r²SCAN gives an O atom (bonded to 2 In and 2 Zn; 3.65 Å from the defect) at an O vacancy holding one H (charge +1; as H on metal; the missing O was bonded to 1 In and 3 Zn; nearest metals Zn at 1.9 Å, Zn at 1.9 Å, Zn at 2.3 Å, In at 2.4 Å and Ga at 3.6 Å) in amorphous InGaZnO4 cooled from the melt at 270 K/ps (remark: such values missed their lab check; a learned potential made the glass) a NQCC C_Q for ¹⁷O of 1.74 MHz and an EFG asymmetry parameter η of 0.63.